Q: What does HISS give for a water interstitial (H2O or 2 OH) in amorphous In-Ga-Zn oxide of atomic ratio In:Ga:Zn = 3:2:1 (at a site beside a void where it rests at charge 0 as two hydroxyls, with O bonded to In at 2.19 Å, In at 2.27 Å, In at 2.38 Å, and O bonded to Ga at 1.96 Å, Ga at 2.02 Å, Fermi level at the conduction band minimum, against water vapour) (remark: a learned potential made the glass; not checked against measurements, and a related check on crystals missed; without dispersion; one site in one model)?
A: The formation energy (charge 0) is -0.25 eV.

Task: estimate the DFT (LDA) result for (In, Mo) co-doped anatase TiO<sub>2</sub> (2 In_Ti + 1 Mo_Ti in 8 f.u.) (most stable configuration found, fully relaxed cell, P1 symmetry, ideal anatase axes with a ≤ b) (remark: the same calculation in r2SCAN+rVV10 missed its lab check; the cell is polar, so this may be a frozen ferroelectric's response).
Answer: soft-mode frequency along a 41 cm-1, soft-mode frequency along b 43 cm-1, soft-mode frequency along c 300 cm-1, soft-mode share of the ionic permittivity along a 0.11, soft-mode share of the ionic permittivity along b 0.24 and soft-mode share of the ionic permittivity along c 0.11

Task: estimate the PBE0-D3(BJ) on r²SCAN+rVV10 geometries result for the reaction Si-CH3 + H2O → Si-OH + CH4 of one molecule with one Si-CH3 bond in hydrogenated a-SiCN containing 39 atom % H (Si<sub>36</sub>N<sub>22</sub>C<sub>28</sub>H<sub>54</sub> supercell) (one site picked for a low-lying TS, d(Si–C) = 1.86 Å, attacked Si bound to 3 N + 1 C, leaving C to 3 H + 1 Si, ∠Si–C–X = 109°, 112°, 113°) (remark: the glass is a bond-switching model).
Answer: calculated gap of the cell at Γ (before the molecule comes) 5.49 eV, calculated gap of the cell at Γ (with the molecule beside it, before it reacts) 5.52 eV, calculated gap of the cell at Γ (at the transition state) 5.48 eV and calculated gap of the cell at Γ (in the product) 5.49 eV

Q: What does DFT-r2SCAN give for a Ga atom (bonded to 4 O; 2.54 Å from the defect) at an O vacancy (charge +2; the missing O was bonded to 2 In and 1 Ga; nearest metals In at 2.1 Å, Ga at 2.5 Å, In at 2.6 Å, In at 3.2 Å and In at 3.3 Å) in indium gallium oxide (amorphous, 1 In per 1 Ga) (remark: such values missed their lab check; a learned potential made the glass; includes a lasting rearrangement of the glass)?
A: The quadrupole coupling C_Q of ⁷¹Ga is -12.8 MHz and the field-gradient asymmetry η is 0.63.

Task: estimate the ωB97M-V/SMD//B3LYP-D4 result for the second transition state in the aqueous cleavage of the Si-H bond of SiH(SiH3)2-H (a cluster model of silicon) by water (helped by HF) (3 further explicit waters, etchant at 1 mol/L, associative path; at this point: Si-H breaks and H transfer).
Answer: Si-H Wiberg bond order (bond to the leaving group) 0.41, intrinsic atomic orbital charge on the central Si 0.52 e and intrinsic atomic orbital charge on the leaving H -0.31 e

Task: estimate the r²SCAN-D4//ωB97X-D3(BJ) result for the gas-phase reaction CoCp2 + Si(OH)(NH2)3 → Co(OSi(NH2)3)Cp + CpH (second reactant: a molecular model of a silanol on nitride; surface modeled: silicon nitride) (remark: not checked against measurements; the saddle lies below the separated products; another of the model's groups binds in the highest saddle, which may lie too low; part of the path wasn't followed, so the barrier may be higher).
Answer: activation enthalpy at 298 K (from separated reactants, doublet path) 75.9 kJ/mol

Q: What does r²SCAN + T-matrix and Boltzmann transport give for N on O's site in wurtzite ZnO (space group P63mc) (charge -1, no free-carrier scattering, 1e20 defects/cm³) (remark: this method missed its lab check on dopants that give free carriers; the defect's scattering is probably a little low)?
A: The mean phonon-defect scattering rate (1.5 THz) is 0.29 ns⁻¹, the mean phonon-defect scattering rate (2 THz) is 0.81 ns⁻¹, the mean phonon-defect scattering rate (3 THz) is 11 ns⁻¹ and the mean phonon-defect scattering rate (4 THz) is 7.3 ns⁻¹.

Task: estimate the HSE06 on r²SCAN+rVV10 geometries result for a free-standing Hf<sub>0.5</sub>Zr<sub>0.5</sub>O<sub>2</sub> slab (parent phase: polar orthorhombic Pca21, orientation: (001), cation layers: 5) ([001] polar axis, Hf and Zr on alternating atomic planes, pristine surfaces identified by the unrelaxed slab's polarization) (remark: not checked against measurements).
Answer: energy of the crystal that it was cut from relative to the bulk monoclinic (P21/c) phase 67.1 meV per cation

Q: What does ωB97M-V//ωB97X-D3(BJ) give for the gas-phase dissociation Rh(MeCp)(CO)⁺ → Rh(CO) + MeCp⁺ (remark: not checked against measurements; a ground state's spin is unsure)?
A: The dissociation energy at 0 K is 4.25 eV.

Task: estimate the DFT-HSE06 result for o-HfO<sub>2</sub>:Zr (Pca2₁, 25% of cations) with the dopants filling successive neighbouring cation planes stacked along [010] (fully relaxed (zero stress), Hf<sub>24</sub>Zr<sub>8</sub>O<sub>64</sub> supercell, single ferroelectric domain, Voigt axes 1 ∥ long lattice vector and 3 ∥ P counted from fluorite) (remark: not checked against measurements).
Answer: piezoelectric constant d33 -1.7 pm/V, piezoelectric constant d31 -3.8 pm/V, piezoelectric constant d32 -1.7 pm/V, piezoelectric constant d15 -3.4 pm/V, piezoelectric constant d24 5.8 pm/V and piezoelectric constant d33,f of a clamped film (along c) -3.22 pm/V

Q: What does HSE06 (partly with r²SCAN force constants) + 3- and 4-phonon and isotope scattering give for 4H-SiC (4H in Ramsdell notation) (remark: not checked against measurements)?
A: The mean phonon scattering rate at 300 K (2 THz) is 1.7 ns⁻¹, the mean phonon scattering rate at 300 K (3 THz) is 6.0 ns⁻¹, the mean phonon scattering rate at 300 K (4 THz) is 5.8 ns⁻¹, the mean phonon scattering rate at 300 K (6 THz) is 20 ns⁻¹, the mean phonon scattering rate at 300 K (8 THz) is 30 ns⁻¹ and the mean phonon scattering rate at 300 K (12 THz) is 91 ns⁻¹.

Q: What does PBE0-D3(BJ) on r²SCAN+rVV10 geometries give for the reaction Si-CH3 + HF → Si-F + CH4 of one molecule with one Si-CH3 bond in organosilicate glass (SiCOH) with one methyl group to each Si (modelled as Si22C22O33H66) (at one 1.85 Å bond picked for a low transition state, with the attacked Si bonded to 2 O and 2 C, and the leaving C to 3 H and 1 Si at angles of 111°, 111° and 113° to the bond) (remark: not checked against measurements; the glass is a bond-switching model)?
A: The energy of the molecule beside the bond before it reacts (relative to the free gas and the empty glass) is -0.42 eV.

Q: What does HSE06-D3(BJ)//r²SCAN+rVV10 give for the etch step (*O)(*Si)(*SiH)SiF + HF(g) + H2O(g) → (*Si)(*SiH)SiF2···*OH + H2O(g) (HF adding across the Si-O back bond, with H2O as the proton's relay; O inserted in one of its back bonds) on hydrogen-passivated Si(100)-2×1 surface with one hydrogen atom on each dimer atom (1.18 nm² slab model) (remark: not checked against measurements)?
A: The co-adsorption energy of both molecules before reaction (negative if bound) is -0.82 eV, the reaction energy (from the separated reactants to the separated products) is 0.51 eV, the reaction energy (from the separated reactants to the separated products, at the best site found) is 0.23 eV and the reaction energy (from the separated reactants to the adsorbed products, before desorption) is -0.23 eV.

Task: estimate the B2GP-PLYP-D3(BJ)//ωB97X-D3(BJ) result for the gas-phase dissociative ionization e⁻ + AlMe(vinyl) → Al(vinyl)⁺ + CH3 + 2 e⁻ (remark: not checked against measurements).
Answer: thermochemical threshold energy at 0 K 9.57 eV

Q: What does r²SCAN with HSE06 band edges give for Si on Hf's site in monoclinic HfO2 (space group P21/c) (remark: the host's gap may be too narrow)?
A: The transition level above valence band (-1/-2) is 4.93 eV and the transition level below conduction band (-1/-2) is 0.75 eV.

Task: estimate the PBEsol ΔSCF on r²SCAN geometries result for a Hf atom (bonded to 7 O at 2.07 to 2.48 Å and 1 Cl at 2.76 Å; bonded to the added Cl; 3.4 Å into the amorphous HfO2 from the electrode's outer plane) at Cl on O's site (2.3 Å into the amorphous HfO2 from the electrode's outer plane) in a stack of TiN(001)/a-HfO<sub>2</sub>/TiN(001) (+5.2 O/nm²) (remark: atoms' shifts narrowly missed their lab check; one small model of the interface; the stack has a lower, rebuilt form; the oxide's binding energies are probably too high).
Answer: difference of the Hf 4f binding energy from that of gaseous HfF4 (the solid's counted from the Fermi level, and the gas's from the vacuum level) -8.27 eV

Task: estimate the scalar-relativistic r²SCAN result for an isolated pair of neutral Cr and Au atoms (lowest electronic state found, positive if the Au end is positive).
Answer: dipole moment (0.7 Å apart) -2.67 D, dipole moment (0.8 Å apart) -2.41 D, dipole moment (0.9 Å apart) -2.43 D, dipole moment (1 Å apart) -2.56 D, dipole moment (1.1 Å apart) -2.68 D and dipole moment (1.2 Å apart) -2.78 D

Q: What does LAK on r²SCAN geometries give for a Ga atom (bonded to 4 O; 3.64 Å from the defect) at an O vacancy holding one H (charge -1; as H on metal; the missing O was bonded to 3 In; nearest metals In at 2.1 Å, In at 2.1 Å, In at 3.1 Å, In at 3.6 Å and Ga at 3.7 Å) in amorphous multicomponent oxide with In, Ga and Zn cations in a mole ratio of 10:1:1 (remark: such values missed their lab check; a learned potential made the glass; it may ionize in a larger cell; metals trap two of the electrons, and in HSE06 such forms are almost never as stable as charge +1; includes a lasting rearrangement of the glass; the sign means little, as η is near 1)?
A: The quadrupole coupling C_Q of ⁷¹Ga is -5.6 MHz.

Q: What does scalar-relativistic CCSD(T) give for a two-atom system of uncharged I and Os in free space (lowest electronic state found, relative to the separated-atom limit) (remark: not checked against measurements)?
A: The interaction energy (1.1 Å apart) is 210.8 eV.

Q: What does scalar-relativistic r²SCAN give for a two-atom system of uncharged H and Mo in free space (lowest state found, a positive value means Mo is the positive end of the dipole)?
A: The dipole moment (1.2 Å apart) is 1.33 D, the dipole moment (1.3 Å apart) is 1.52 D and the dipole moment (1.4 Å apart) is 1.71 D.

Q: What does ωB97M-V//ωB97X-D3(BJ) give for the gas-phase dissociative electron attachment e⁻ + MoO2F2 → MoOF2⁻ + O (remark: not checked against measurements; unsure, as CCSD(T) disagrees)?
A: The thermochemical threshold energy at 0 K is 4.34 eV.

Task: estimate the scalar-relativistic ωB97M-V result for a two-atom system of uncharged Ar and Co in free space (head-on approach along the lowest potential curve found, at the stated c.m. energy) (remark: not checked against measurements).
Answer: distance of closest approach (at 1 eV) 2.145 Å, distance of closest approach (at 3 eV) 1.759 Å, distance of closest approach (at 10 eV) 1.450 Å, distance of closest approach (at 30 eV) 1.191 Å, distance of closest approach (at 100 eV) 0.903 Å and distance of closest approach (at 300 eV) 0.692 Å

Task: estimate the PBE0-D3(BJ)/SMD//B3LYP-D4 with no outer waters result for the aqueous conversion of [Zr(C2H3O2)(OH)3(H2O)2] (distorted octahedral, singlet, ligand bound by 1 carboxyl O) to [Zr(C2H3O2)(OH)3(H2O)2] (pentagonal bipyramidal, singlet, ligand bound by 2 carboxyl O) (ligand, in any protonation state: acetate) (remark: not checked against measurements).
Answer: standard Gibbs energy change at 25 °C 14.6 kJ/mol

Q: What does harmonic transition-state theory on rev-vdW-DF2 give for CH<sub>3</sub>OH(a) → CH<sub>3</sub>(a) + OH(a) at the Si-terminated TaSi<sub>2</sub>(10-12) surface (remark: this method missed its lab check on barriers; a structure isn't fully relaxed; a lower path, on which other bonds change too, may exist)?
A: The log10 of the forward rate constant in s⁻¹ (200 °C) is 3.1, the log10 of the forward rate constant in s⁻¹ (300 °C) is 5.0, the log10 of the forward rate constant in s⁻¹ (400 °C) is 6.4, the log10 of the backward rate constant in s⁻¹ (300 °C, per site at unit coverages) is -9.6 and the log10 of the reaction probability per collision from the gas (300 °C) is -6.7.

Q: What does harmonic transition-state theory on optB88-vdW//rev-vdW-DF2 give for the surface reaction Si<sub>2</sub>H<sub>6</sub>_ads → SiH<sub>3</sub>SiH<sub>2</sub>_ads + H_ads on Mo(110) with 4.5 × 10¹⁴ cm⁻² of preadsorbed N(CH<sub>3</sub>)<sub>2</sub> (lateral cell area: 1.12 nm²) (remark: the same calculation in rev-vdW-DF2 missed its lab check on clean surfaces' barriers; the saddle is mainly another motion than the bond's breaking)?
A: The log10 of the reaction probability per collision from the gas (300 °C, if the layer doesn't block it) is -8.9.

Task: estimate the optB88-vdW//rev-vdW-DF2 result for adsorbed cyclo-C(C)CCC(C)CHCH on the (10-15) surface of ruthenium (remark: the same calculation in rev-vdW-DF2 missed its lab check).
Answer: formation energy (against CH4(g) and H2(g)) 9.33 eV

Q: What does DFT-PBEsol give for LuIr<sub>3</sub>B<sub>2</sub> (space group No. 191) (remark: not checked against measurements; the lattice has imaginary phonons at 295 K in one or more functionals)?
A: The ballistic conductance per area (across the (0001) plane) is 0.728 ×10¹⁵ S/m², the ballistic conductance per area (across the (10-10) plane) is 0.330 ×10¹⁵ S/m², the ballistic conductance per area (across the (11-20) plane) is 0.332 ×10¹⁵ S/m², the ballistic conductance per area (across the (10-11) plane) is 0.653 ×10¹⁵ S/m² and the ballistic conductance per area (mean over all planes) is 0.502 ×10¹⁵ S/m².

Task: estimate the optB88-vdW//rev-vdW-DF2 result for CH<sub>3</sub>NCH<sub>2</sub> adsorbate on Al<sub>3</sub>Ti(110), Al-terminated (remark: the same calculation in rev-vdW-DF2 missed its lab check).
Answer: adsorption energy (negative if bound) -1.43 eV and formation energy (against CH4(g), NH3(g) and H2(g)) 1.62 eV

Task: estimate the ωB97M-V//ωB97X-D3(BJ) result for an intermediate of the gas-phase ligand exchange Cu(acac)2 + AlH3 → CuH(acac) + AlH2(acac) (doublet, with both the old and the new bonds; acac: acetylacetonate) (remark: not checked against measurements).
Answer: enthalpy at 298 K relative to the separated reactants -124.9 kJ/mol

Task: estimate the ωB97M-V//ωB97X-D3(BJ) result for the gas-phase dissociative ionization e⁻ + FeCp(CO) → FeCp⁺ + CO + 2 e⁻ (remark: not checked against measurements).
Answer: thermochemical threshold energy at 0 K 8.18 eV

Task: estimate the PBE0-D3(BJ) on r²SCAN+rVV10 geometries result for one CO molecule in a-Si<sub>4</sub>O<sub>5</sub>N<sub>2</sub> (remark: not checked against measurements; a learned potential made the glass; for the intact gas, which may also react with the glass; in some cells a lower site may be missing).
Answer: solution energy at the lowest site (from the free gas, negative if bound, median over 5 cells) -0.16 eV

Q: What does RPBE on r²SCAN+rVV10 geometries give for isolated Y atom on substrate-free 1H-WS<sub>2</sub> single layer with two side-by-side through-thickness S divacancies (remark: the same calculation in r2SCAN+rVV10 missed its lab check; a lower state that displaces an atom of the sheet isn't counted)?
A: The binding energy (at its deepest site, against the free atom, positive if bound) is 4.47 eV and the energy relative to an adatom on the pristine sheet (at its deepest site) is -3.23 eV.